| compound | symmetry | system | theory | remark | result |
|---|---|---|---|---|---|
| model SiOCH: methylated a-SiO₂, 2.8 Si-CH₃ nm⁻², 1.4 OH nm⁻² | - | full inhibitor layer of chlorotrimethylsilane (bound by SiMe3Cl + H* → SiC3H9* + HCl), grafting density 0.7 molecules/nm², 1.45 nm² simulation cell | r2SCAN+rVV10 | another form might fill its gaps; one patch of a glass that a learned potential made; the slab may have a lower form; this layer may not form | covered area fraction (van der Waals spheres) 0.22; maximum opening diameter 10.0 Å; mean height of the topmost atoms of the molecules above the surface 3.5 Å |
| SiHMe3 adsorbed on bare Co(0001) | - | coverage 1.19 per nm², reacted: split into SiC3H9 (on Co) and H (on Co), 1 Si-H bond opened | r2SCAN+rVV10 | this method missed its lab check; other products may be lower | ΔE_ads, reactive, from the gas phase (exothermic < 0) -1.55 eV |
| gas-phase dissociation ZrCl3(acac)⁻ → ZrCl3 + acac⁻ | - | acac: acetylacetonato | ωB97M-V//ωB97X-D3(BJ) | not checked against measurements | dissociation energy D_0 4.12 eV |
| (0001) face of ruthenium with 25% of its hcp hollows filled by oxygen in a 2×2 superstructure | - | Cl atom (in ClMoO2; bonded to Mo, and to Ru of the surface) of the adsorbed product of the step MoO2Cl2 → MoO2Cl* + Cl*, θ = 0.99 nm⁻² | r2SCAN+rVV10 | the product may have lower forms | internuclear distance of the chlorine-molybdenum bond 2.38 Å; Cl–Ru(surf) bond length 2.45 Å; Δz above the uppermost heavy atom of the adsorbate-free surface 1.3 Å |
| gaseous GaBr3(NCMe)⁺ | - | doublet, cation of: (acetonitrile)tribromogallium | ωB97X-D3(BJ) | - | widest Br–Ga–N angle 111 degrees |
| half-Heusler LiInSn | - | r2SCAN-relaxed structure | r2SCAN + Boltzmann transport with a constant mean free path | not checked against measurements; its Fermi surface is small, so slight doping could change this greatly | transverse ordinary magnetoresistance Δρ/ρ0 (three-axis mean, B × mean free path = 100 T·nm) 9.5 %; transverse ordinary magnetoresistance Δρ/ρ0 (three-axis mean, B × mean free path = 1000 T·nm) 370 %; orbital Δρ∥/ρ0 averaged over three axes at Bℓ = 100 T·nm 7.9 %; orbital Δρ∥/ρ0 averaged over three axes at Bℓ = 1000 T·nm 150 % |
| the gas-phase ion-pair formation e⁻ + Se(vinyl)Cl → Se(vinyl)⁺ (rearranged) + Cl⁻ + e⁻ | - | - | r2SCAN-D4//ωB97X-D3(BJ) | not checked against measurements; a ground state's spin is unsure | reaction threshold energy from thermochemistry at 0 K 7.46 eV |
| MoC | P-6m2 | ruthenium impurity atoms dissolved, rich limits from the elemental reference phases or the onset of spontaneous vacancy formation, neglecting secondary compound phases | PBEsol on r2SCAN geometries | the same calculation in r2SCAN missed its lab check | equilibrium activation energy for diffusion by the Mo vacancy mechanism, relative to its most stable site (Mo-rich limit) 9.50 eV; activation energy for Mo-vacancy-mediated diffusion at equilibrium under C-rich conditions, referenced to the most stable site 9.05 eV |
| the gas-phase dissociative ionization e⁻ + MoCp(CO)(NO) → MoCp(CO)⁺ + NO + 2 e⁻ | - | - | r2SCAN-D4//ωB97X-D3(BJ) | not checked against measurements | reaction threshold energy from thermochemistry at 0 K 10.18 eV |
| an In dangling bond (backed by two As and one O) near the interface of HfO2 on In-terminated InAs(001) | - | 0.3 Å into the InAs from interface 1, the upper cation-terminated (001) face of InAs against HfO2, total charge 0, reaction: In• + HF → In-F + H | r2SCAN+rVV10 + transition-state theory with a kT/h prefactor | one path at one site in one model; the released atom ends up bonded, not free; not checked against measurements | log10 of the forward rate constant (s⁻¹) from the ZPE-corrected barrier at 125 °C 9.5; log10 of the forward rate constant (s⁻¹) from the ZPE-corrected barrier at 400 °C 11.1; common logarithm of the zero-point-corrected back-reaction rate in s⁻¹ at 125 °C 4.0; common logarithm of the zero-point-corrected back-reaction rate in s⁻¹ at 400 °C 7.9 |
| BN | P6₃mc | extrinsic SF on (0001), periodic images 53 Å apart | HSE06 on r2SCAN geometries | - | theoretical band gap reduction 0.226 eV; ΔEv relative to the perfect crystal 0.005 eV; ΔEc relative to the perfect crystal (positive = higher in energy) -0.221 eV; theoretical bandgap of the fault-free crystal 6.521 eV |
| the reaction AlH3(N(CH3)3)* → AlH2(N(CH3)3)* + H* on Al-terminated θ-CuAl2(001) precovered with 2.2 dmap per nm² | - | 1.83 nm² cell, dmap: 1-dimethylamino-2-propoxide | harmonic transition-state theory on RPBE//rev-vdW-DF2 | the surface itself rearranges; the saddle has no imaginary mode on a rigid slab; may be too fast, as any rise to the separated fragments isn't counted; the reactant is unbound in this method, so this means little | lg(k_fwd/s⁻¹) at 200 °C 7.3; lg(k_fwd/s⁻¹) at 300 °C 8.3; lg(k_fwd/s⁻¹) at 400 °C 9.0 |
| layered hexagonal (held flat) Ga0.75Sc0.25N with Gd on 2.08% of the cation sites | - | stress-free, one quasi-random Ga35Sc12GdN48 cell | HSE06 on r2SCAN+rVV10 geometries | not checked against measurements; 4f levels left out | highest occupied level relative to that of the wurtzite phase, aligned at the anions 0.83 eV; conduction band edge position relative to the wurtzite conduction band edge, aligned at the anions -0.09 eV |
| ordered Hf₀.₅Zr₀.₅O₂ | Pc | substitutional titanium on the hafnium site (Ti_Hf), polar orthorhombic phase, Hf and Zr in alternate (001) planes, charge -2, spin 1, about C1 symmetry, nucleus: Zr with 7 O at 2.05 to 2.34 Å, 3.38 Å from the atom with the most spin | HSE06 | not checked against measurements | quadrupolar coupling constant of ⁹¹Zr 19.0 MHz; nuclear quadrupole coupling asymmetry η 0.82 |
| hexafluorobutadiene adsorbed on bare W(110) | - | coverage 0.88 per nm², reacted: split into 3 × F (on W) and C4F3 (on W), 3 C-F bonds opened | r2SCAN+rVV10 | this method missed its lab check; other products may be lower | ΔE_ads, reactive, from the gas phase (exothermic < 0) -9.31 eV |
| gaseous CoBr(CO)2 | - | name: bromodicarbonylcobalt | binary-encounter-Bethe (BEB) theory on Hartree-Fock orbitals with an ωB97M-V threshold | not checked against measurements; Hartree-Fock's electronic state may differ from DFT's | total electron-impact ionization cross section at 10 eV 0.0582 Å²; total electron-impact ionization cross section at 12 eV 0.709 Å²; total electron-impact ionization cross section at 15 eV 2.03 Å²; total electron-impact ionization cross section at 20 eV 4.02 Å²; total electron-impact ionization cross section at 30 eV 7.41 Å²; total electron-impact ionization cross section at 50 eV 10.5 Å² |